Calculated properties

Al2Au (space group Fm-3m), tantalum diffusion by exchange with a vacancy, substituting for Al, as a complex with a vacant Al site / PBEsol on r2SCAN geometries (remark: the same calculation in r2SCAN missed its lab check) / activation energy of diffusion at a fixed vacancy concentration 1.10 eV
α-Al2O3, Tc_Al defect, spin-polarized, total moment 3 μB at charge state +1 and 2 μB at charge state 0 / HSE06 / mass-weighted displacement ΔQ between the charge states (+1/0) 0.92 amu^½ Å / largest displacement of an atom between the charge states (+1/0) 0.08 Å
AgLaP2S6 monolayer with the CuInP2S6 prototype structure, fixed-lattice uniform reversal / PBEsol (remark: not checked against measurements) / switching barrier 190.22 meV per 10-atom cell
diamond (C), B_C-S_C, charge 0, spin 1/2, about Cs symmetry, nucleus: C with 4 C at 1.52 to 1.55 Å, 3.92 Å from the atom with the most spin, mean of 2 alike / PBEsol on HSE06 geometries / isotropic ¹³C hyperfine coupling a 25.6 MHz / axial ¹³C hyperfine coupling b (A∥ = a + 2b) 1.27 MHz / net spin on the atom (in its Voronoi cell) 0.016 electrons
Al(CH3)3* → Al(CH3)2* + CH3* step on Al-terminated Al3Ti(110) already holding 3.6 CH3CH(CH3)O* per nm², 1.4 nm² surface supercell / RPBE//rev-vdW-DF2 (remark: this method puts whole depositions too far uphill; an adsorbed state may be short-lived; the layer rearranges into a higher form than its reference, and a lower one may exist) / reaction energy (each species adsorbed separately) 0.67 eV
gaseous SbCl2(NiPr2), name: dichloro(diisopropylamido)antimony / PBE0-D3(BJ)//ωB97X-D3(BJ) (remark: not checked against measurements; the ion is at best metastable) / adiabatic ionization energy 7.59 eV
Al2O3/As-terminated In0.5Ga0.5As(001), Ga atom (bonded to 1 O at 1.81 Å and 3 As at 2.55 to 2.65 Å; bonded to the added O; 2.0 Å into the In0.5Ga0.5As from the interface) at an As dangling bond (backed by one Al, one Ga and one In) with O in place of the As (charge 0; 0.7 Å into the In0.5Ga0.5As from the interface) in a stack / r2SCAN ΔSCF on HSE06 geometries (remark: atoms' shifts narrowly missed their lab check; one small model of the interface; the alloy is an ordered stand-in) / core-level Ga 2p binding-energy shift (relative to the mean line inside the In0.5Ga0.5As without the defect) 0.29 eV
Ti(C6H6)2(g) + SiH4(g) → TiSi(s) + 2 C6H6(g) + 2 H2(g) / RPBE//rev-vdW-DF2 (remark: this method missed its lab check, putting depositions too far uphill) / electronic reaction energy -1.94 eV / reaction free energy with each gas at 1 bar (200 °C) -3.07 eV / reaction free energy with each gas at 1 bar (300 °C) -3.30 eV / reaction free energy with each gas at 1 bar (400 °C) -3.53 eV
a-In–Ga–Zn–O with cation ratio In:Ga:Zn = 10:1:1, O atom (bonded to 3 In at 1.97 to 2.20 Å), sample 5, generated by quenching, no defect introduced / LAK on r2SCAN geometries (remark: such values missed their lab check; a learned potential made the glass) / quadrupole coupling C_Q of ¹⁷O 3.50 MHz
amorphous GaZnO_x (Ga/Zn = 1/1), Zn atom (bonded to 4 O at 1.91 to 2.09 Å), sample 3, generated by quenching, no defect introduced / r2SCAN with semicore states (remark: such values missed their lab check; a learned potential made the glass; the sign means little, as η is near 1) / quadrupole coupling C_Q of ⁶⁷Zn 25.2 MHz
perovskite SrTiO3 with 2 Na for Sr and 2 Ta for Ti in 8 formula units, one quasi-random cell, stress-free, space group Cm, pseudocubic axes a ≤ b ≤ c / LDA (remark: not checked against measurements) / lattice constant a 3.852 Å / lattice constant b 3.872 Å / lattice constant c 3.872 Å / volume per formula unit 57.76 Å³ / mean bond angle at the anions that join octahedra 166.5 degrees / largest deviation of a cell angle from 90° 0.2 degrees
atomic O adsorbed on Mo(321) precovered with 6.3 I per nm², 1.11 nm² cell / rev-vdW-DF2 (remark: this method missed its lab check on clean surfaces) / formation energy (against H2O(g) and H2(g)) -1.39 eV / change in adsorption energy from the clean surface (positive if weaker) 0.43 eV